Simulation summary

At the r²SCAN+U level, MnAuO3 (space group P21/m, #11) shows an E_f of -1.11 eV/atom. According to r²SCAN, Ti12SnSb3 (space group Pmmm, #47) has a d ln M/d ln V of 1.80 and a K of 116 GPa.